Calculations on Al6P2AsSb3 [Pmm2] with PET-OMAD-S (machine-learned potential) (remark: without LO-TO splitting) yield a maximum zone-center phonon frequency (no LO-TO splitting) of 403 cm^-1.
Calculations on Ga4TeSeS2 [Amm2] with AM05 (remark: doubtful: it includes the strain energy of another functional's geometry) yield an E − E(Fmm2 ordering) of -4.444 meV/atom.
With MACE-MPA-0 (machine-learned potential), we obtain for In3Ga2AlN6 [Cm] (remark: without LO-TO splitting) a maximum zone-center phonon frequency (no LO-TO splitting) of 669 cm^-1.
Calculations on Zn5SSe3Te [Imm2] (+3% (001) biaxial strain) with LDA yield a harmonic mean of the directional hole effective masses of 0.237 mₑ, a ΔE vs. the undeformed cell of 8.641 meV/atom and an average in-plane stress (σ_xx + σ_yy)/2 (tensile > 0) of 1.987 GPa.
Calculations on LiAg2CrF6 [P21/c] with r²SCAN yield a net magnetization of 0.3 μ_B/atom.
With PET-OMat-S (machine-learned potential), we obtain for a 2D slab of AgGaSSe (lattice fixed to that of InGaSSe) a lowest zone-center optical phonon frequency (negative if imaginary) of -30.74 cm^-1.
Calculations on a 2D slab of CaH2O2 (biaxial strain ε_∥ = +1.5%) with PET-OMat-S (machine-learned potential) yield a lowest zone-center optical phonon frequency (negative if imaginary) of 230.7 cm^-1.
Calculations on Ga2BAs3 [Imm2] ((010) in-plane biaxial strain of -3%, no out-of-plane cell relaxation) with MACE-MPA-0 (machine-learned potential) yield a ΔE vs. the undeformed cell of 20.03 meV/atom and an average in-plane stress (σ_xx + σ_yy)/2 (tensile > 0) of -5.647 GPa.
With PBEsol, we obtain for Y3Si2Br [P-3m1] an E_form of -1.0 eV per atom.
Calculations on NiAs-type MoN [P63/mmc] with PBEsol (remark: without LO-TO splitting) yield a maximum zone-center phonon frequency (no LO-TO splitting) of 636 cm^-1.
With rSCAN, we obtain for Pb2MgBr6 [P-3m1] a calculated minimum vertical band gap of 3.294 eV.
With SevenNet-l3i5+D3(BJ) (machine-learned potential), we obtain for CdSnO2 [P4mm] an E_form of -1.0 eV per atom.
With PBEsol, we obtain for MnFe2 [P-3m1] (+1.5% biaxial strain in the (10-10) plane) a net magnetization of 1.8 μ_B/atom.
With r2SCAN+D3(BJ), we obtain for SnZnO2 [Pm] a minimum first-shell distance around Zn of 1.981 angstrom and a maximum distance from Zn to its first-shell neighbors of 2.113 angstrom.
With PBE0@PBE, we obtain for ordered MoSe0.5Te1.5 [P-6m2] (-0.5% (0001) biaxial strain) a calculated energy gap of 1.4 eV.
With PBEsol, we obtain for Fe2PtPd [P4/mmm] (AFM, alternating (110) planes) a density of electronic states g(E) within roughly 0.4 eV on either side of the Fermi level of 1.026 states/eV per atom, a largest atomic spin magnetic moment of 2.842 Bohr magnetons and a relative energy vs. the run started from ferromagnetic order of 52.71 meV per Fe atom.
With vdW-DF-cx, we obtain for In2Ga6Te3Se5 [P3m1] (under 0.5 GPa pressure) (remark: doubtful: the gap is so narrow that the bands may be inverted) an average electron effective mass of 0.06 mₑ.
Calculations on ZrSnTe4 [P-3m1] (-0.5% (0001) biaxial strain) with rVV10 yield a density of electronic states g(E) within roughly 0.2 eV on either side of the Fermi level of 0.412 states/eV per atom.
Calculations on LiFeN [P63mc] (-0.75% uniaxial strain along [0001]) with PBEsol yield a volume per atom of 10 Å³ per atom.
With PBE+D3(BJ), we obtain for WSeTe [P63mc] (uniaxial [11-20] strain of +2%, laterally clamped) a lowest zone-center optical phonon frequency (negative if imaginary) of 25.86 cm^-1.
Calculations on cubic Na3SbSe4 with PBEsol yield an E_form of -0.7 eV per atom.
With PET-OMat-S (machine-learned potential), we obtain for Fe2CTe [Pmc21] (remark: without LO-TO splitting) a maximum zone-center phonon frequency (no LO-TO splitting) of 585 cm^-1.
Calculations on BaMn9As5 [P63/mmc] with PBE yield a net magnetization of 1.3 μ_B/atom.
Calculations on Pd3Au3Sn2 [Pmm2] (-0.8% (001) biaxial strain) with r2SCAN+rVV10 yield a density of electronic states g(E) within roughly 0.2 eV on either side of the Fermi level of 0.376 states/eV per atom.